crystal; space group; method; mean electron effective mass [electron masses]
Ag2CuLiCl4; #121; SOGGA; 0.33